Calculated properties

Calculations on W at an interstitial site (W_i) in zinc-blende GaAs (F-43m, #216) (charge +3, spin 3/2, about Td symmetry, nucleus: As with 4 Ga at 2.44 to 2.45 Å, 8.52 Å from the atom with the most spin, mean of 12 alike) with HSE (remark: the isotropic part lacks core polarization; in a test radical the isotropic part was over 25% off the all-electron value) yield a ⁷⁵As isotropic hfcc of 0.95 MHz and a ⁷⁵As dipolar hyperfine coupling A_dip (A∥ = A_iso + 2A_dip) of 0.22 MHz.